Simulation summary

compound & symmetry & case & functional & result \\
\hline
Pb2Mg2SSe3 & P4mm & at 4.5 GPa & hybrid DFT (HSE06) & atomic volume 22.9 Å³ per atom \\
UCuC2 & P4/nmm & - & MACE-MPA-0 (machine-learned potential) & second-order elastic constant C44 63.62 GPa; Poisson's ratio (Hill) 0.333; longitudinal wave velocity of the polycrystalline aggregate 5.099 km/s; transverse sound velocity vt of the polycrystalline aggregate 2.554 km/s; Debye temperature ΘD from the average sound velocity 376.8 K \\